Calculations on an O atom (bonded to 1 In, 1 Ga and 1 Zn; 1.64 Å from the defect) at interstitial H (charge +1; as a hydroxyl; nearest metals Ga at 2.4 Å, In at 2.5 Å, Zn at 2.6 Å, In at 2.6 Å and Zn at 3.0 Å) in non-crystalline In–Ga–Zn oxide with [In]:[Ga]:[Zn] = 2:1:1 with DFT (r2SCAN) (remark: such values missed their lab check; a learned potential made the glass) yield an oxygen-17 quadrupolar coupling C_Q of -3.39 MHz and an asymmetry parameter η of the electric field gradient tensor of 0.75. With PBEsol on rescaled r²SCAN geometries, we obtain for a freestanding 0.77 nm thick membrane with (100) surface orientation, made of cubic Ir (Fm-3m) (4 atomic layers, with 6.7 O atoms/nm² adsorbed in an ordered layer on the top face) (remark: this method missed its lab check on elements' work functions) an average work function of the top and bottom surfaces of 5.94 eV. With transition-state theory on r²SCAN+rVV10, we obtain for the reaction Hf(NO3)4 → HfN4O12* (with its ring open) at a full inhibitor layer of (dimethylamino)trimethylsilane (bound by SiMe3(NMe2) → SiC5H14N* + ½ H2; 1.9 per nm²), less one molecule per cell, on bare Ru(0001) (1.57 nm² cell, gas at 10 Pa) (remark: not checked against measurements; an upper limit; other bonds change too; with estimated vibrations) a log10(net TOF / s⁻¹) at 150 °C, without competing reactions of 4.1, a log10(net TOF / s⁻¹) at 250 °C, without competing reactions of 4.0 and a log10(net TOF / s⁻¹) at 350 °C, without competing reactions of 4.0. Calculations on a single gas-phase pair of neutral Tc and Hg atoms (lowest electronic state found, relative to the separate atoms) with scalar-relativistic LDA (remark: not checked against measurements) yield an interatomic potential at 0.9 Å of 436.9 eV, an interatomic potential at 1 Å of 270.0 eV, an interatomic potential at 1.1 Å of 170.9 eV, an interatomic potential at 1.2 Å of 110.4 eV, an interatomic potential at 1.3 Å of 72.30 eV and an interatomic potential at 1.4 Å of 47.81 eV.